Li4AuNI2 (Immm)
functional: rev-vdW-DF2
formation energy: -0.89 eV atom⁻¹